Computed values

ZrAg3NaSeS3 (R3m) / r2SCAN+rVV10 / V/N: 25.3 Å³/atom
SnAu6Pd (P-6m2), Al_Sn, 1/6 substitution / r2SCAN / near-Fermi-level density of states (DOS, window half-width ≈ 0.4 eV): 0.317 states/eV per atom
CuNiSrSi (P-6m2), (11-20) facet, 10.1 Å thin film / GAM / work function Φ: 3.20 eV
MgCu4P2 (P42/mnm), (001) surface, 5.6 Å film / HSEsol / calculated VBM–CBM gap: 0.00 eV